Computed values

Calculations on Sr2CrPt4Ga3 (space group P-4m2, No. 115) with DFT (r2SCAN) yield a gallium 4p occupation number per atom of 2.4 and an occupied Ga 4p band center relative to the Fermi level of -3.37 eV.
With hybrid DFT (HSE06), we obtain for Cs2Cu3ScF12 (space group C2/m, No. 12) a theoretical single-spin-channel band gap of 4.83 eV.
With DFT (r2SCAN), we obtain for La4Rh2Zn5 (space group P2/m, No. 10) a hyperbolic bandwidth of 0.00 eV and a mean ε2 over 800–2500 nm (interband only, no Drude term) of 45.
Calculations on Y5UN6 (space group C2/m) with DFT (r2SCAN) yield a U local moment of 0.91 μ_B.
With DFT (r2SCAN), we obtain for pyrochlore Gd2Ir2O7 an optical absorption per unit volume of a small spherical particle in water between 400 and 700 nm of 0.91 μm²/μm³ and an optical absorption per unit volume of a small spherical particle in water between 700 and 1350 nm of 12 μm²/μm³.
Calculations on Cu3RhF9 (space group Cc, No. 9) with hybrid DFT (HSE06) yield a theoretical Eg of 3.5 eV.
Calculations on Ba2LaInTe5 (space group Cmc21, No. 36) with r2SCAN+rVV10 shifted to the HSE06 gap yield a theoretical excess of the optical onset over the energy gap of 0.14 eV, a threshold energy for direct absorption of 10 per micrometer of 2.62 eV, a direct absorption coefficient at 589 nm of 4.4 per μm and an ideal solar cell efficiency η (thickness L = 0.5 μm, direct absorption) of 28.3 %.
With DFT (r2SCAN), we obtain for InAl2N3 (space group Cmc21, No. 36) an elastic stiffness constant C11 of 343 GPa, an elastic stiffness constant C12 of 127 GPa, an elastic stiffness constant C13 of 102 GPa, an elastic stiffness constant C22 of 335 GPa, an elastic stiffness constant C23 of 103 GPa and an elastic stiffness constant C33 of 334 GPa.
With DFT (r2SCAN), we obtain for Mn3Ir (space group P63/mmc) an interband part of Im ε(ω) at a photon energy of 0.5 eV of 40, an interband part of Im ε(ω) at a photon energy of 0.75 eV of 46, an interband part of Im ε(ω) at a photon energy of 1 eV of 40, an interband part of Im ε(ω) at a photon energy of 1.25 eV of 32, an interband part of Im ε(ω) at a photon energy of 1.5 eV of 30 and an interband part of Im ε(ω) at a photon energy of 2 eV of 24.
With DFT (r2SCAN), we obtain for Sc5Ge2As (space group I4/mcm, No. 140) a number of interstitial electrons per formula unit of 0.33.
Calculations on C16H10F2N2 (space group P21/c) with r2SCAN+rVV10 yield an energy offset between the first and second valence bands of 0.00 eV.
Calculations on YMg3Au2 (space group Pmc21, No. 26) with DFT (r2SCAN) yield an optical absorption per unit volume of a small spherical particle in water between 400 and 700 nm of 18 μm²/μm³ and an optical absorption per unit volume of a small spherical particle in water between 700 and 1350 nm of 4.1 μm²/μm³.